Relaxed structures from a DFT study of these cases:
- an N vacancy with added F near the interface of Si3N4 on the polar faces of Al0.25Ga0.75N
- an N vacancy near the interface of Si3N4 on the polar faces of Al0.25Ga0.75N

They can include metastable forms and reference structures, such as a clean host or a free molecule. Learned potentials proposed many of the starting structures, and made any amorphous part.

A periodic cell (Al20FGa55H21N145Si50), relaxed in r2SCAN:
292
Lattice="11.4786 0 0 -0.4415 11.4701 0 -0.3003 -0.2072 23.7841" pbc="T T T"
H 7.29 10.319 0.015
N 10.209 1.208 0.471
N 0.056 6.638 0.534
N 9.185 4.415 0.676
N 7.003 1.987 0.785
N 3.846 2.722 0.834
N 0.763 3.53 0.834
N 6.105 5.032 0.767
N 2.145 8.905 0.832
N 10.577 9.689 0.814
N 4.319 11.084 0.776
N 1.652 0.425 0.936
N 3.122 5.811 0.941
N 8.319 7.377 0.916
N 5.262 8.047 0.91
N 7.482 10.427 1
Ga 8.754 2.507 1.245
Al 0.419 1.685 1.349
Ga 10.155 7.865 1.327
Al 9.262 10.976 1.309
Ga 6.553 0.283 1.425
Ga 3.375 0.9 1.435
Ga 5.703 3.196 1.403
Ga 10.962 4.878 1.395
Ga 7.85 5.579 1.447
Ga 1.81 7.055 1.365
Al 0.858 10.195 1.402
Ga 2.593 4.105 1.454
Al 4.782 6.275 1.455
Ga 7.004 8.638 1.544
Ga 3.921 9.334 1.496
N 9.241 10.947 3.226
N 0.374 1.761 3.264
N 8.806 2.527 3.254
N 10.978 4.849 3.306
N 10.123 7.849 3.286
N 0.885 10.084 3.31
N 6.548 0.211 3.373
N 3.51 0.962 3.379
N 5.681 3.332 3.362
N 2.593 4.064 3.401
N 7.843 5.556 3.368
N 4.848 6.336 3.378
N 1.76 7.119 3.361
N 3.922 9.324 3.422
N 6.969 8.619 3.451
Ga 1.702 0.453 3.912
Ga 10.113 1.25 3.939
Ga 7.015 2.019 3.934
Al 3.065 5.836 3.924
Ga 10.568 9.662 3.913
Ga 3.92 2.762 3.986
Ga 0.82 3.525 3.961
Ga 9.215 4.298 3.961
Al 6.112 5.066 3.99
Ga -0.008 6.612 3.977
Ga 8.351 7.349 3.98
Al 5.243 8.084 4.027
Al 2.158 8.863 3.989
Ga 7.473 10.435 3.978
Ga 4.363 11.15 4.032
N 3.029 5.85 5.849
N 1.712 0.472 5.882
N 10.111 1.238 5.893
N 7.005 1.961 5.905
N 3.915 2.76 5.928
N 0.792 3.55 5.916
N 9.264 4.315 5.914
N 6.142 5.056 5.881
N 0.003 6.554 5.92
N 8.367 7.37 5.914
N 5.228 8.136 5.912
N 2.188 8.86 5.889
N 10.561 9.673 5.856
N 7.44 10.451 5.935
N 4.388 11.136 5.982
Al 6.565 0.215 6.534
Ga 8.777 2.51 6.515
Ga 5.689 3.267 6.535
Ga 2.586 4.059 6.519
Al 11 4.809 6.519
Ga 4.8 6.326 6.535
Al 1.748 7.101 6.482
Ga 10.156 7.885 6.493
Al 3.918 9.371 6.523
Ga 0.854 10.155 6.539
Ga 9.232 10.922 6.538
Ga 3.471 0.971 6.556
Ga 0.402 1.745 6.553
Ga 7.904 5.59 6.55
Ga 7.019 8.634 6.553
N 6.55 0.215 8.441
N 11.002 4.794 8.416
N 1.767 7.102 8.368
N 10.219 7.945 8.399
N 3.947 9.336 8.409
N 3.436 1.008 8.516
N 0.428 1.707 8.526
N 8.766 2.512 8.461
N 5.644 3.289 8.491
N 2.62 4.013 8.481
N 7.866 5.614 8.5
N 4.852 6.32 8.501
N 7.007 8.605 8.515
N 0.879 10.212 8.507
N 9.23 10.921 8.492
Ga 9.207 4.327 9.029
Ga 0.005 6.608 9.01
Al 5.241 8.098 9.048
Ga 10.099 1.241 9.105
Ga 6.988 2.001 9.089
Al 3.901 2.759 9.094
Ga 0.848 3.524 9.13
Al 6.126 5.036 9.072
Ga 3.037 5.819 9.09
Ga 2.169 8.867 9.102
Ga 7.449 10.409 9.079
Ga 4.315 11.139 9.063
Al 1.732 0.465 9.166
Ga 8.491 7.431 9.175
Ga 10.598 9.711 9.183
N 0.004 6.629 10.926
F 7.304 7 10.896
N 5.091 8.131 10.934
N 3.841 2.734 10.994
N 9.165 4.297 10.962
N 6.011 4.877 10.968
N 2.945 5.84 11.037
N 4.242 11.061 11.009
N 1.674 0.46 11.091
N 10.06 1.287 11.052
N 7.027 1.969 11.069
N 0.79 3.498 11.129
N 2.134 8.82 11.072
N 7.424 10.42 11.051
N 10.581 9.789 11.204
Ga 9.981 7.895 11.414
Ga 10.951 4.888 11.514
Ga 6.442 0.18 11.59
Al 0.342 1.708 11.65
Al 8.783 2.546 11.584
Ga 5.587 3.141 11.639
Ga 4.747 6.268 11.556
Ga 6.782 8.738 11.631
Al 3.843 9.301 11.623
Ga 3.439 0.96 11.716
Ga 7.706 5.325 11.699
Al 1.651 7.08 11.665
Ga 2.574 4.06 11.775
Ga 9.151 11.007 11.755
Ga 0.91 10.123 11.87
H 0.214 1.516 13.23
H 3.723 1.116 13.294
N 6.086 -0.005 13.422
N 8.928 2.948 13.389
N 10.782 5.207 13.443
N 5.006 6.096 13.45
N 9.959 7.813 13.392
N 6.953 8.271 13.436
N 8.065 5.759 13.498
N 1.379 7.158 13.539
N 4.035 8.689 13.57
N 5.549 3.115 13.729
N 2.939 4.271 13.65
N 9.014 -0.001 13.806
N 1.57 9.836 13.818
H 6.527 3.359 13.929
H -0.016 4.553 13.863
Si 9.16 4.564 13.945
Si 8.393 7.429 13.963
Si 5.459 7.605 14.049
H 4.24 9.616 13.979
Si -0.242 6.865 14.065
Si 4.54 4.644 14.208
H 0.43 2.657 14.284
Si 2.361 8.342 14.322
Si 5.58 1.328 14.449
H 9.315 10.975 14.357
Si 6.951 11.189 14.488
Si 8.826 1.722 14.571
N 0.539 3.393 14.996
N 7.245 1.385 15.142
Si 2.161 3.899 15.115
Si 0.89 10.61 15.108
N 1.515 0.813 15.375
N 10.663 10.652 15.529
N 9.195 4.324 15.609
N 3.358 2.74 15.708
N 8.459 7.868 15.678
N 4.644 0.459 15.772
N 10.084 1.84 15.77
N -0.399 6.812 15.833
N 5.68 7.653 15.753
N 6.577 10.175 15.782
N 4.7 4.835 15.938
Si 10.612 3.46 16.028
N 2.793 8.045 16.012
Si -0.11 0.812 16.134
Si 3.011 1.18 16.146
H 9.045 5.122 16.214
N 1.943 5.259 16.235
Si 7.031 8.588 16.285
Si 9.795 7.595 16.727
Si 4.361 7.929 16.749
Si 4.53 3.346 16.836
N 1.279 10.031 16.75
Si 5.26 10.862 16.778
H 6.417 2.069 16.919
Si 3.433 5.395 17.048
Si 0.491 5.772 16.979
Si -0.373 10.204 17.149
N 4.238 9.575 17.385
N 11.072 4.222 17.46
Si 2.5 9.168 17.451
N 5.691 2.368 17.576
H 6.805 6.047 17.686
N 2.589 1.354 17.794
N 10.285 8.923 17.782
N -0.151 0.321 17.858
N 9.392 6.442 17.922
N 4.05 6.7 17.948
N 6.849 0.122 18.025
N 7.085 8.767 17.999
N 3.485 4.007 18.05
H 2.033 0.617 18.201
N 0.601 6.761 18.422
H 8.745 2.147 18.509
Si 7.925 5.996 18.639
Si 7.371 10.362 18.728
Si 2.665 2.737 18.794
Si 10.064 3.894 18.902
Si 5.916 1.281 19.005
N 9.645 2.213 18.978
N 8.355 4.434 19.188
Si 10.564 6.52 19.206
N 2.105 8.853 19.187
Si 10.36 0.69 19.276
N 8.975 10.677 19.358
Si 10.106 9.3 19.489
Si 6.501 8.127 19.567
Si 4.271 6.28 19.671
N 4.978 -0.056 19.807
N 1.289 3.031 19.82
Si 1.6 7.272 19.784
N 10.929 4.99 19.922
N 3.804 2.312 19.985
N 5.423 4.909 20.013
N 2.558 5.863 20.119
N 7.499 6.864 20.095
N 4.892 7.927 20.119
N 6.4 2.484 20.224
N 9.899 7.773 20.159
N 6.639 9.756 20.166
Si 7.112 4.052 20.29
N 2.141 0.323 20.367
N -0.03 9.893 20.442
Si 1.717 10.067 20.434
Si 1.122 4.66 20.463
Si 4.895 3.377 20.61
Si 3.774 0.748 20.652
Si 4.782 9.741 20.654
Si 1.127 1.601 20.91
N 10.988 0.939 20.997
H -0.391 10.707 20.958
Si 8.698 7.376 21.316
N 0.705 7.375 21.406
H 0.162 8.238 21.365
N 3.14 9.882 21.528
Si 7.264 10.098 21.766
N 8.37 0.287 22.014
N 7.354 4.326 22.03
N 0.777 4.836 22.177
N 9.552 6.036 22.212
N 8.212 8.751 22.167
N 4.077 0.946 22.33
N 4.516 3.653 22.268
N 5.535 10.151 22.256
H 7.568 0.829 22.357
Si 9.811 1.262 22.374
N 1.674 2.303 22.393
N 10.115 3.042 22.375
H 5.48 6.145 22.393
Si -0.157 6.249 22.497
Si 8.964 4.41 22.685
Si 5.773 4.756 22.798
Si 4.056 10.832 22.81
Si 3.431 2.419 22.898
Si 0.377 3.357 22.895
H 1.926 8.679 23.595
H 10.223 9.459 23.573
H 7.958 7.326 23.689
H 4.991 7.896 23.673

A periodic cell (Al20FGa55H21N145Si50), relaxed in r2SCAN:
292
Lattice="11.4786 0 0 -0.4415 11.4701 0 -0.3003 -0.2072 23.7841" pbc="T T T"
H 7.297 10.299 0.018
N 10.197 1.192 0.473
N 0.04 6.627 0.54
N 9.174 4.403 0.677
N 6.99 1.968 0.775
N 3.829 2.708 0.832
N 0.749 3.516 0.835
N 6.088 5.021 0.767
N 2.124 8.891 0.846
N 10.562 9.672 0.824
N 4.303 11.071 0.774
N 1.634 0.406 0.944
N 3.098 5.801 0.94
N 8.304 7.364 0.917
N 5.244 8.037 0.907
N 7.473 10.412 1.005
Ga 8.741 2.487 1.236
Ga 10.139 7.85 1.336
Al 9.252 10.958 1.321
Ga 6.539 0.265 1.42
Ga 3.358 0.885 1.434
Al 0.405 1.671 1.352
Ga 5.688 3.177 1.389
Ga 10.952 4.868 1.398
Ga 7.835 5.566 1.444
Al 4.76 6.265 1.447
Ga 1.788 7.042 1.379
Al 0.837 10.179 1.419
Ga 2.578 4.093 1.454
Ga 6.987 8.623 1.545
Ga 3.902 9.322 1.497
N 8.792 2.496 3.242
N 9.229 10.918 3.241
N 0.358 1.744 3.268
N 5.661 3.304 3.344
N 10.968 4.84 3.308
N 10.1 7.831 3.294
N 0.856 10.063 3.331
N 6.531 0.187 3.369
N 3.49 0.941 3.38
N 2.575 4.048 3.4
N 7.824 5.534 3.365
N 4.82 6.323 3.368
N 1.73 7.103 3.376
N 3.898 9.307 3.424
N 6.949 8.599 3.451
Ga 1.683 0.433 3.92
Ga 10.099 1.225 3.941
Ga 6.998 1.998 3.921
Ga 9.207 4.268 3.936
Al 3.039 5.821 3.925
Ga 3.9 2.742 3.979
Ga 0.804 3.508 3.962
Al 6.08 5.042 3.958
Ga -0.039 6.603 4.004
Ga 8.332 7.33 3.982
Al 5.221 8.068 4.023
Al 2.137 8.846 4.001
Ga 10.545 9.628 3.951
Ga 7.456 10.414 3.984
Ga 4.345 11.132 4.032
N 6.088 5.022 5.834
N 1.691 0.443 5.893
N 10.101 1.202 5.893
N 6.989 1.937 5.89
N 3.889 2.735 5.918
N 0.777 3.532 5.917
N 9.265 4.272 5.877
N 2.993 5.837 5.85
N 8.332 7.333 5.914
N 5.205 8.119 5.907
N 2.168 8.841 5.904
N 10.531 9.617 5.91
N 7.425 10.424 5.942
N -0.041 6.555 5.959
N 4.37 11.116 5.983
Al 6.551 0.193 6.531
Ga 8.764 2.477 6.498
Ga 5.666 3.239 6.516
Ga 2.571 4.041 6.518
Al 10.984 4.791 6.517
Ga 7.868 5.518 6.458
Ga 4.774 6.307 6.513
Al 1.716 7.087 6.498
Al 3.9 9.353 6.528
Ga 3.454 0.951 6.556
Ga 0.386 1.726 6.555
Ga 10.08 7.845 6.595
Ga 6.997 8.604 6.556
Ga 0.83 10.129 6.557
Ga 9.214 10.895 6.558
N 6.542 0.196 8.432
N 8.764 2.462 8.436
N 11.001 4.788 8.413
N 7.802 5.436 8.35
N 1.723 7.095 8.39
N 3.933 9.321 8.421
N 3.424 0.991 8.518
N 0.423 1.696 8.528
N 5.617 3.249 8.467
N 2.615 4.003 8.479
N 4.829 6.308 8.473
N 6.98 8.572 8.517
N 0.846 10.182 8.533
N 9.22 10.895 8.517
N 10.041 7.869 8.559
Ga 9.206 4.272 8.994
Al 6.092 4.992 9.022
Ga -0.048 6.604 9.03
Al 5.235 8.079 9.034
Ga 10.095 1.222 9.11
Ga 6.982 1.988 9.074
Al 3.896 2.747 9.095
Ga 0.846 3.517 9.126
Ga 3.026 5.811 9.086
Ga 2.161 8.856 9.115
Ga 7.433 10.39 9.095
Ga 4.314 11.132 9.062
Al 1.725 0.455 9.166
Ga 8.247 7.174 9.211
Ga 10.56 9.674 9.211
N 9.228 4.296 10.912
N 6.102 4.979 10.911
N 5.211 8.112 10.928
N 7.038 2.024 11.046
N 3.909 2.784 10.996
N 2.994 5.855 11.036
N 0.023 6.676 10.962
N 4.264 11.074 11.01
N 1.732 0.522 11.092
N 10.083 1.321 11.05
N 0.831 3.527 11.125
F 8.677 8.391 11.124
N 2.195 8.827 11.09
N 7.4 10.531 11.057
N 10.693 9.895 11.248
Ga 7.889 5.731 11.339
Ga 10.966 4.888 11.507
Ga 4.823 6.266 11.55
Ga 6.445 0.256 11.59
Al 0.363 1.742 11.646
Al 8.79 2.6 11.557
Ga 5.673 3.259 11.624
Ga 6.851 8.802 11.643
Al 3.924 9.298 11.613
Ga 3.502 1.017 11.709
Al 1.727 7.077 11.686
Ga 10.449 8.079 11.746
Ga 2.614 4.073 11.777
Ga 9.146 11.07 11.769
Ga 1.041 10.22 11.882
H 0.241 1.53 13.224
H 3.775 1.164 13.299
N 8.124 5.837 13.338
N 6.09 0.022 13.42
N 8.934 2.969 13.363
N 10.813 5.221 13.433
N 6.981 8.297 13.44
N 5.019 6.114 13.454
N 10.047 7.856 13.542
N 1.412 7.178 13.554
N 4.072 8.709 13.561
N 5.573 3.157 13.723
N 2.951 4.29 13.657
N 9.019 0.024 13.803
H -0.012 4.538 13.849
N 1.608 9.869 13.826
H 6.547 3.402 13.937
Si 9.14 4.608 13.856
Si 8.419 7.434 13.961
Si 5.489 7.617 14.047
H 4.284 9.64 13.96
Si -0.181 6.832 14.145
Si 4.556 4.662 14.211
H 0.438 2.669 14.284
Si 2.399 8.372 14.324
Si 5.579 1.357 14.438
H 9.319 11.007 14.36
Si 6.954 11.216 14.488
Si 8.825 1.756 14.553
N 0.544 3.409 14.993
N 7.248 1.412 15.137
Si 2.168 3.908 15.117
Si 0.896 10.629 15.112
N 1.517 0.83 15.379
N 9.188 4.373 15.537
N 10.666 10.67 15.525
N 3.369 2.748 15.706
N 8.464 7.852 15.687
N 4.65 0.471 15.77
N 10.079 1.866 15.759
N 5.69 7.665 15.754
N 6.589 10.189 15.778
N 4.708 4.846 15.944
N -0.374 6.791 15.881
Si 10.59 3.494 15.995
N 2.808 8.058 16.009
Si -0.115 0.834 16.133
Si 3.018 1.189 16.145
H 9.017 5.154 16.156
N 1.946 5.258 16.251
Si 7.042 8.598 16.284
Si 9.801 7.589 16.741
N 1.279 10.035 16.749
Si 4.538 3.354 16.838
Si 4.373 7.938 16.753
Si 5.266 10.873 16.775
H 6.421 2.074 16.92
Si 0.497 5.749 17.015
Si 3.442 5.401 17.054
Si -0.376 10.215 17.145
N 4.244 9.585 17.387
N 11.044 4.219 17.451
Si 2.505 9.176 17.452
N 5.696 2.374 17.579
H 6.803 6.054 17.686
N 2.591 1.36 17.792
N 10.293 8.925 17.782
N -0.158 0.331 17.855
N 9.39 6.445 17.936
N 6.853 0.128 18.027
N 4.055 6.708 17.951
N 7.087 8.773 17.999
N 3.492 4.011 18.054
H 2.03 0.625 18.195
N 0.601 6.748 18.447
H 8.739 2.138 18.492
Si 7.921 5.998 18.642
Si 7.37 10.366 18.73
Si 2.668 2.741 18.794
Si 10.048 3.888 18.899
Si 5.916 1.284 19.007
N 9.629 2.209 18.981
N 8.344 4.433 19.187
Si 10.559 6.514 19.223
N 2.104 8.852 19.186
Si 10.354 0.691 19.276
N 8.976 10.675 19.357
Si 10.107 9.299 19.489
Si 6.5 8.13 19.566
Si 4.27 6.283 19.676
N 4.976 -0.055 19.806
N 1.288 3.031 19.817
Si 1.601 7.271 19.797
N 10.919 4.976 19.925
N 3.801 2.311 19.986
N 5.42 4.909 20.02
N 2.561 5.864 20.129
N 7.495 6.866 20.096
N 4.892 7.929 20.121
N 6.394 2.483 20.229
N 9.896 7.775 20.168
N 6.637 9.759 20.167
Si 7.105 4.052 20.292
N 2.138 0.322 20.361
N -0.031 9.892 20.443
Si 1.714 10.067 20.431
Si 1.114 4.655 20.467
Si 3.771 0.746 20.65
Si 4.889 3.376 20.613
Si 4.779 9.742 20.653
Si 1.122 1.599 20.904
N 10.982 0.938 20.994
H -0.393 10.705 20.96
Si 8.691 7.377 21.321
N 0.701 7.372 21.418
H 0.157 8.235 21.375
N 3.135 9.88 21.525
Si 7.256 10.097 21.768
N 8.362 0.285 22.011
N 7.345 4.325 22.032
N 0.767 4.829 22.18
N 9.544 6.032 22.214
N 8.202 8.75 22.172
N 4.068 0.941 22.33
N 4.505 3.649 22.27
N 5.527 10.15 22.256
H 7.56 0.828 22.353
Si 9.803 1.254 22.374
N 1.664 2.297 22.391
N 10.105 3.034 22.377
H 5.469 6.142 22.397
Si -0.166 6.244 22.503
Si 8.955 4.405 22.688
Si 5.762 4.752 22.799
Si 4.046 10.826 22.809
Si 3.419 2.412 22.896
Si 0.366 3.349 22.896
H 1.897 8.665 23.608
H 10.211 9.445 23.583
H 7.947 7.315 23.691
H 4.974 7.891 23.671

A periodic cell (Al20FGa55H21N145Si50, charge +1, net moment 1 μB), relaxed in r2SCAN:
292
Lattice="11.4786 0 0 -0.4415 11.4701 0 -0.3003 -0.2072 23.7841" pbc="T T T"
H 7.275 10.317 0.021
N 10.192 1.206 0.475
N 0.038 6.638 0.542
N 9.171 4.414 0.682
N 6.987 1.986 0.785
N 3.828 2.721 0.834
N 0.746 3.528 0.838
N 6.086 5.034 0.769
N 2.122 8.905 0.839
N 10.558 9.686 0.821
N 4.301 11.085 0.776
N 1.631 0.423 0.948
N 8.3 7.377 0.923
N 5.242 8.05 0.911
N 3.097 5.812 0.95
N 7.465 10.427 1.007
Ga 8.739 2.503 1.235
Ga 10.136 7.863 1.33
Al 9.246 10.974 1.31
Ga 6.533 0.282 1.418
Ga 3.356 0.9 1.432
Al 0.4 1.686 1.351
Ga 5.684 3.195 1.392
Ga 10.948 4.879 1.396
Ga 7.832 5.578 1.444
Al 4.761 6.277 1.446
Ga 1.787 7.056 1.37
Al 0.835 10.194 1.409
Ga 2.574 4.103 1.452
Ga 6.984 8.638 1.544
Ga 3.898 9.337 1.492
N 8.787 2.519 3.25
N 9.224 10.942 3.234
N 0.353 1.761 3.27
N 10.962 4.853 3.311
N 10.098 7.848 3.297
N 0.856 10.081 3.324
N 6.525 0.21 3.37
N 3.487 0.959 3.381
N 5.657 3.326 3.353
N 2.571 4.062 3.402
N 7.822 5.553 3.373
N 4.821 6.337 3.372
N 1.731 7.119 3.373
N 3.894 9.326 3.421
N 6.946 8.618 3.457
Ga 1.68 0.452 3.909
Ga 10.094 1.247 3.936
Ga 6.994 2.018 3.919
Ga 9.201 4.288 3.941
Al 3.038 5.835 3.915
Ga 10.543 9.655 3.926
Ga 3.897 2.759 3.978
Ga 0.801 3.524 3.959
Al 6.08 5.061 3.965
Ga -0.035 6.615 3.986
Ga 8.329 7.348 3.975
Al 5.212 8.085 4.01
Al 2.133 8.863 3.991
Ga 7.453 10.441 3.964
Ga 4.341 11.15 4.027
N 2.995 5.851 5.848
N 1.689 0.467 5.889
N 10.094 1.23 5.894
N 6.984 1.962 5.896
N 3.888 2.756 5.923
N 0.77 3.551 5.919
N 9.252 4.301 5.898
N 6.097 5.046 5.854
N -0.034 6.565 5.946
N 8.331 7.362 5.929
N 5.189 8.137 5.898
N 2.161 8.86 5.898
N 10.532 9.655 5.888
N 7.42 10.46 5.927
N 4.366 11.135 5.983
Al 6.542 0.22 6.524
Ga 8.757 2.499 6.502
Ga 5.662 3.258 6.519
Ga 2.566 4.057 6.513
Al 10.981 4.807 6.516
Ga 7.866 5.544 6.467
Ga 4.768 6.324 6.509
Al 1.72 7.103 6.485
Ga 10.117 7.879 6.524
Ga 6.969 8.654 6.494
Al 3.888 9.376 6.518
Ga 0.831 10.155 6.542
Ga 9.209 10.922 6.541
Ga 3.449 0.97 6.551
Ga 0.382 1.745 6.55
N 6.535 0.219 8.434
N 8.752 2.503 8.449
N 10.988 4.803 8.419
N 7.816 5.535 8.425
N 1.722 7.107 8.381
N 3.922 9.338 8.414
N 3.42 1.007 8.517
N 0.414 1.71 8.527
N 5.622 3.283 8.478
N 2.607 4.016 8.479
N 4.824 6.324 8.475
N 10.09 7.911 8.496
N 6.949 8.626 8.474
N 0.843 10.2 8.523
N 9.21 10.919 8.503
Ga 8.298 7.333 8.899
Ga 9.204 4.302 9.021
Al 6.082 5.024 9.043
Ga -0.037 6.609 9.016
Al 5.212 8.095 9.021
Ga 10.087 1.246 9.106
Ga 6.973 2.008 9.082
Al 3.89 2.761 9.093
Ga 0.841 3.526 9.127
Ga 3.016 5.82 9.082
Ga 2.152 8.87 9.106
Ga 7.428 10.429 9.086
Ga 4.305 11.146 9.06
Al 1.719 0.469 9.161
Ga 10.562 9.714 9.192
N 9.195 4.311 10.943
N 6.062 4.961 10.932
N -0.005 6.666 10.948
N 5.202 8.103 10.915
F 8.586 8.056 10.856
N 3.882 2.77 10.995
N 2.967 5.852 11.032
N 4.26 11.065 11.006
N 1.701 0.497 11.086
N 10.068 1.315 11.051
N 7.03 2.006 11.057
N 0.809 3.522 11.128
N 2.175 8.823 11.081
N 7.42 10.475 11.056
N 10.621 9.851 11.231
Ga 10.956 4.883 11.528
Ga 7.795 5.569 11.544
Ga 6.446 0.223 11.595
Al 8.78 2.584 11.577
Ga 5.636 3.214 11.641
Ga 4.78 6.27 11.559
Ga 6.845 8.763 11.632
Al 3.908 9.293 11.608
Ga 3.476 0.994 11.712
Al 0.351 1.733 11.65
Al 1.7 7.078 11.68
Ga 10.383 8.043 11.71
Ga 2.596 4.067 11.784
Ga 9.135 11.069 11.787
Ga 1.002 10.194 11.883
H 0.229 1.514 13.225
H 3.724 1.132 13.289
N 6.094 0.019 13.425
N 8.939 2.955 13.38
N 6.981 8.268 13.423
N 10.799 5.21 13.45
N 8.087 5.785 13.456
N 5.009 6.107 13.451
N 1.39 7.174 13.544
N 10.004 7.823 13.507
N 4.062 8.701 13.551
N 5.566 3.143 13.726
N 2.944 4.287 13.656
N 9.024 0.009 13.807
N 1.588 9.856 13.816
H 6.54 3.392 13.936
H -0.016 4.532 13.869
Si 9.152 4.574 13.921
Si 8.399 7.415 13.994
Si 5.477 7.611 14.048
H 4.27 9.631 13.955
Si -0.199 6.829 14.142
Si 4.547 4.656 14.216
H 0.44 2.655 14.298
Si 2.385 8.362 14.322
H 9.324 10.991 14.369
Si 5.593 1.35 14.458
Si 6.957 11.207 14.494
Si 8.835 1.741 14.571
N 0.543 3.402 14.998
N 7.256 1.402 15.146
Si 2.166 3.905 15.123
Si 0.895 10.62 15.113
N 1.519 0.82 15.377
N 10.666 10.658 15.527
N 9.196 4.337 15.589
N 3.369 2.747 15.704
N 5.689 7.665 15.749
N 8.46 7.859 15.697
N 4.653 0.47 15.771
N 10.09 1.849 15.769
N 6.587 10.183 15.781
N 4.705 4.845 15.943
N -0.386 6.795 15.876
Si 10.609 3.47 16.027
N 2.807 8.054 16.001
Si -0.107 0.818 16.142
Si 3.017 1.188 16.147
H 9.027 5.122 16.205
N 1.943 5.262 16.245
Si 7.036 8.597 16.297
Si 4.369 7.935 16.749
N 1.279 10.026 16.746
Si 4.535 3.354 16.843
Si 9.797 7.59 16.752
Si 5.265 10.871 16.783
H 6.427 2.082 16.932
Si 0.497 5.753 17.017
Si 3.437 5.403 17.055
Si -0.373 10.205 17.151
N 4.241 9.581 17.382
N 11.065 4.217 17.468
Si 2.504 9.173 17.457
N 5.693 2.376 17.583
H 6.805 6.05 17.692
N 2.587 1.362 17.791
N 10.289 8.923 17.788
N -0.152 0.322 17.86
N 9.39 6.439 17.939
N 4.051 6.71 17.95
N 6.848 0.127 18.029
N 7.082 8.773 18.006
N 3.485 4.013 18.052
H 2.032 0.625 18.199
N 0.6 6.755 18.444
H 8.735 2.144 18.516
Si 7.92 5.996 18.651
Si 7.368 10.368 18.737
Si 2.665 2.742 18.797
Si 10.055 3.89 18.913
Si 5.91 1.285 19.013
N 9.638 2.21 18.979
N 8.349 4.433 19.197
Si 10.56 6.517 19.227
N 2.102 8.856 19.189
Si 10.356 0.69 19.28
N 8.973 10.677 19.36
Si 10.104 9.302 19.497
Si 6.497 8.131 19.575
Si 4.27 6.284 19.678
N 4.973 -0.056 19.809
N 1.29 3.035 19.824
Si 1.6 7.275 19.799
N 10.924 4.984 19.933
N 3.807 2.311 19.98
N 5.42 4.91 20.018
N 2.56 5.867 20.128
N 7.494 6.868 20.102
N 4.888 7.931 20.123
N 6.396 2.484 20.233
N 9.894 7.777 20.171
N 6.635 9.76 20.173
Si 7.106 4.051 20.298
N 2.136 0.327 20.364
N -0.033 9.895 20.448
Si 1.712 10.072 20.436
Si 1.12 4.661 20.473
Si 4.89 3.379 20.614
Si 3.769 0.749 20.652
Si 4.776 9.743 20.659
Si 1.121 1.603 20.91
N 10.981 0.941 20.998
H -0.394 10.707 20.966
Si 8.69 7.38 21.326
N 0.7 7.377 21.417
H 0.158 8.241 21.375
N 3.132 9.884 21.53
Si 7.256 10.101 21.774
N 8.361 0.29 22.013
N 7.343 4.33 22.037
N 0.77 4.837 22.186
N 9.543 6.037 22.219
N 8.202 8.754 22.179
H 7.555 0.838 22.338
N 4.067 0.949 22.331
N 4.503 3.656 22.27
N 5.526 10.154 22.262
Si 9.8 1.263 22.373
N 1.662 2.303 22.397
N 10.102 3.043 22.379
H 5.466 6.151 22.396
Si -0.167 6.25 22.503
Si 8.953 4.412 22.689
Si 5.76 4.761 22.798
Si 4.045 10.834 22.81
Si 3.417 2.42 22.897
Si 0.364 3.357 22.898
H 1.897 8.679 23.601
H 10.205 9.455 23.581
H 7.942 7.329 23.695
H 4.974 7.903 23.674
